amorphous InGaZnO4 with 6.9 OH per nm², surface O atom (bonded to H and In, and to Al of the adsorbate; level with the adsorbate-free surface's top heavy atom) beside the adsorbed product of the step O-H* + O-AlEt2* → (O)2AlEt* + C2H6 (earlier: AlEt3 monomer binds at O-H and loses Et as C2H6), coverage 0.86 per nm² by r2SCAN+rVV10 (remark: one small patch, and a learned potential made the glass; the surface is metastable, as it has a lower form; the product may have lower forms) => d_O-H 0.96 Å, d_O-In 2.26 Å, O–Al bond length to the adsorbate 1.84 Å
(111) facet of Y2O3 in the bixbyite structure, hydroxylated to 3.1 bridging OH per nm², surface O atom (bonded to H and 3 Y; 0.6 Å below the adsorbate-free surface's top heavy atom) beside reacted EtSH (split into C2H5S (on Y) and H (on O)), surface concentration Γ = 0.52 nm⁻² by r2SCAN+rVV10 (remark: other products may be lower) => d_O-H 0.96 Å, O-Y bond length (min) 2.36 Å, maximum O–Y bond length 2.49 Å
hydroxylated m-ZrO2(-111) surface with terminal OH, bridging OH and H2O coverages of 2.3, 2.3 and 2.3 nm⁻², surface O atom (bonded to H and Zr, and to In of the adsorbate; level with the adsorbate-free surface's top heavy atom) beside the adsorbed product of the step O-H* + InMe3 → O-InMe2* + CH4, surface concentration Γ = 0.75 nm⁻² by r2SCAN+rVV10 (remark: the product may have lower forms) => d_O-H 0.97 Å, d_O-Zr 2.18 Å, O–In bond length to the adsorbate 2.14 Å
α-quartz SiO2(0001) with 9.7 F per nm², O atom (bonded to H and C, and to Si of the surface; donating an H bond to F) of intact adsorbed MeOH, coverage 0.70 per nm² by r2SCAN+rVV10 => d_O-H 0.97 Å, d_O-C 1.44 Å, O–Si bond length to the surface 2.11 Å, H···F hydrogen-bond length (as donor) 1.98 Å, Δz above the uppermost heavy atom of the adsorbate-free surface 0.5 Å
OH-terminated β-Ga2O3(010) with 5.8 terminal and 5.8 bridging hydroxyls per nm², surface O atom (bonded to H and Ga, and to Zr of the adsorbate; 0.2 Å below the adsorbate-free surface's top heavy atom; one of 2 alike) beside the adsorbed product of the step O-H* + ZrCl4 → O-ZrCl3* + HCl, surface concentration Γ = 0.73 nm⁻² by r2SCAN+rVV10 (remark: the product may have lower forms) => d_O-H 0.96 Å, d_O-Ga 1.92 Å, O–Zr bond length to the adsorbate 2.15 Å
OH-terminated amorphous Ta2O5 (4.7 OH nm⁻²), surface O atom (bonded to H and 3 Ta; 2.6 Å below the adsorbate-free surface's top heavy atom) beside the adsorbed product of the step O-H* + O-Ta(NtBu)(NEt2)2* → (O)2Ta(NtBu)(NEt2)* + HNEt2 (earlier: Ta(NtBu)(NEt2)3 binds at O-H and loses NEt2 as HNEt2), surface concentration Γ = 0.79 nm⁻² by r2SCAN+rVV10 (remark: one small patch, and a learned potential made the glass; the surface is metastable, as it has a lower form; the product may have lower forms) => d_O-H 0.97 Å, O-Ta bond length (min) 2.24 Å, maximum O–Ta bond length 2.38 Å
hydroxylated (0001) slab of wurtzite ZnO (bridging OH: 5.6 nm⁻²), surface O atom (bonded to H and Zn, and to Si of the adsorbate; donating an H bond to O; 0.5 Å above the adsorbate-free surface's top heavy atom) beside intact adsorbed SiMe2(NMe2)2, surface concentration Γ = 0.92 nm⁻² by r2SCAN+rVV10 (remark: the slab has an unscreened polarization field; a bond of the surface opens) => d_O-H 0.98 Å, d_O-Zn 2.02 Å, O–Si bond length to the adsorbate 1.85 Å, H···O hydrogen-bond length (as donor) 1.86 Å
hydroxylated α-Al2O3 (0001) facet with bridge-bonded OH at a surface concentration of 15.3/nm², surface O atom (bonded to H and 2 Al, and to Al of the adsorbate; level with the adsorbate-free surface's top heavy atom) beside the adsorbed product of the step O-AlMe(OiPr)* + H2O → O-Al(OH)(OiPr)* + CH4 (earlier: AlMe2(OiPr) monomer binds at O-H and loses Me as CH4), surface concentration Γ = 0.73 nm⁻² by r2SCAN+rVV10 (remark: the product may have lower forms) => d_O-H 0.97 Å, O-Al bond length (min) 1.86 Å, maximum O–Al bond length 2.00 Å, O–Al bond length to the adsorbate 2.06 Å
fluorinated monoclinic HfO2(001) with 7.6 × 10¹⁴ bridging F atoms/cm², O atom (bonded to H and C; donating an H bond to O) of intact adsorbed HCOOH, surface concentration Γ = 0.95 nm⁻² by r2SCAN+rVV10 (remark: one of several forms of this termination; the surface is metastable, as it has a lower form) => d_O-H 1.08 Å, d_O-C 1.27 Å, H···O hydrogen-bond length (as donor) 1.39 Å, Δz above the uppermost heavy atom of the adsorbate-free surface 2.1 Å